1. NbSn3S8, point defect Zr_Nb in a sheet, 1 in 4: r2SCAN work function 5.78 eV
2. MgYAu2 in P4/mmm, neutral Y vacancy, 32-atom cell: LAK density of states within about 0.4 eV of the Fermi level 0.449 states/eV per atom